Simulation summary

| compound | space group | system | method | remark | total spin magnetic moment of the cell [μB] | maximum atom-resolved spin moment [μB] |
|---|---|---|---|---|---|---|
| Cu2InAlTe4 | I-4, tetragonal | Ge replacing In (GeIn), 1 of 5 replaced | PBEsol | doubtful: the k-mesh, or the interpolation on it, may be too coarse | 0.233 | 0.025 |